Calculated properties

| compound | symmetry | method | result |
|---|---|---|---|
| LaZrSb | P4/nmm | r²SCAN+rVV10 | bulk modulus 76 GPa |
| Ca4Nb2O9 | P21/c, No. 14 | r2SCAN | m*_h,b 14 m_e; effective hole mass parallel to a 16 m_e |
| Mg6PdBi2 | P-62m, No. 189 | r2SCAN | ⟨q_Bader⟩(Mg) 1.47 e; ⟨q_Bader⟩(Pd) -4.23 e; ⟨q_Bader⟩(Bi) -2.29 e |
| ZrTiSe4 | P2/m, No. 10 | r²SCAN+rVV10 | density of electronic states at ε_F 0.026 per eV per atom |